Calculated properties

Sc4SiTe3 [P2/c, #13] by r2SCAN+rVV10 -> formation energy -1.25 eV per atom